First-principles data

| crystal | case | method | remark | result |
|---|---|---|---|---|
| α-PbO2-type TiO2 with 1 Zn and 2 Sb both substituting for Ti per 16 formula units | stress-free C2 structure, lowest-energy arrangement identified | HSE06 on r2SCAN+rVV10 geometries | not checked against measurements; the α-PbO2-type cell's phonons weren't tested | calculated band gap 3.92 eV |
| Na+Al co-substituted ZnO in the zinc blende structure (cation site fractions: Na 8.33%, Al 8.33%) | no applied stress, one SQS realization with cell contents Zn40Na4Al4O48 | DFT (PBEsol) | the same calculation in HSE06 missed its lab check | calculated band gap (counting any defect levels) 0.65 eV |
| rock salt AlN with Sr on 4.17% of the cation sites and Zr on 4.17% of the cation sites | stress-free, one quasi-random Al44Sr2Zr2N48 cell | HSE06 on r2SCAN+rVV10 geometries | this method missed its lab check | calculated band gap (counting any defect levels) 3.72 eV |
| HfO2:Er (Pca2₁, 6.25% cation-site substitution, 1.56% of O sites vacant for charge balance) | ε_xx = ε_yy = 0% referred to the polar phase's (111) plane, this phase's own lowest-energy orientation, one SQS realization, Hf30Er2O63 | HSE06 on r2SCAN+rVV10 geometries | not checked against measurements; 4f levels left out | calculated band gap (counting any defect levels) 4.93 eV |